| compound | symmetry | case | theory | remark | result | lab value |
|---|---|---|---|---|---|---|
| Ni<sub>3</sub>Hg<sub>2</sub>Ga | P4/mmm | - | PBEsol | - | V/N 13.9 Å^3/atom | - |
| ordered WSe<sub>1.5</sub>S<sub>0.5</sub> | - | two-dimensional (2D) nanosheet, in-plane ε<sub>xx</sub> = ε<sub>yy</sub> = +2.4% | GFN1-xTB (tight binding) | doubtful | directional harmonic mean hole mass ⟨1/m<sub>h</sub>*⟩⁻¹ 1.430 m_e | - |
| NbW<sub>2</sub>RuO<sub>8</sub> | Cmmm | - | PBE | - | formation energy -1.94 eV per atom | - |
| YSc<sub>4</sub>InN<sub>6</sub> | C2 | - | PBE | - | V/N 12.3 Å^3/atom | - |
| ZnSe | - | -2.25% (110) biaxial strain | GW (G₀W₀@PBE) | - | calculated band gap E<sub>g</sub> 2.36 eV | ZnSe (F-43m): band gap = 2.7 eV (p-type) |
| Sr<sub>2</sub>RuNbO<sub>6</sub> | I4/m | -0.5% (001) biaxial strain | PBEsol | - | calculated band gap E<sub>g</sub> 0.00 eV | - |
| MnFeNi<sub>6</sub> | P4/mmm | +3.6% (110) biaxial strain | PBE | - | D(E) averaged from about 0.2 eV below to about 0.2 eV above E<sub>F</sub> 0.671 states/eV per atom; spin polarisation of the electronic states near the Fermi level -42.82 %; maximum spin magnetic moment on a single atom 3.656 Bohr magnetons | - |
| CaHfS<sub>3</sub> | P3m1 | lattice fixed to that of SrHfS<sub>3</sub> | GW (G₀W₀@PBE) | - | calculated direct gap E<sub>g</sub>,dir 2.517 eV | - |
| Ru2CoCu | Pmm2 | - | r2SCAN | doubtful: it includes the strain energy of another functional's geometry | formation energy 0.24 eV per atom | - |
| ordered NiPS<sub>1.5</sub>Se<sub>1.5</sub> | R3 | - | optB88-vdW | - | formation energy -0.23 eV per atom | - |
| HgZnSTe | R3m | at 8 GPa | Stillinger-Weber (force field) | - | V/N 24.2 Å^3/atom | - |
| HfPb<sub>5</sub>C<sub>3</sub>Ge<sub>3</sub> | P3m1 | at 4 GPa | PBEsol | - | V/N 21.0 Å^3/atom | - |
| BaAlGaO<sub>3</sub>H<sub>2</sub> | P-62c | - | SevenNet-0 (machine-learned potential) | - | second-order elastic constant C<sub>44</sub> 46.37 GPa; Poisson's ratio from the Hill-averaged bulk and shear moduli 0.319; longitudinal sound speed in the polycrystalline material 5.200 km s⁻¹; transverse sound velocity v<sub>t</sub> of the polycrystalline aggregate 2.683 km s⁻¹; Debye temperature from elastic constants 376.8 K | - |
| Mg2LaNi9 | R-3m | +1% biaxial strain in the (0001) plane | PBEsol | - | V/N 13.3 Å^3/atom | - |
| ScB<sub>3</sub>N<sub>4</sub> | Imm2 | - | r²SCAN+D3(BJ) | - | V/N 10.5 Å^3/atom | - |
| hexagonal BN | - | under uniaxial strain of +0.8% in the [1-100] direction | rev-vdW-DF2 | - | mean lateral strain ε<sub>lat</sub> -0.067 % | - |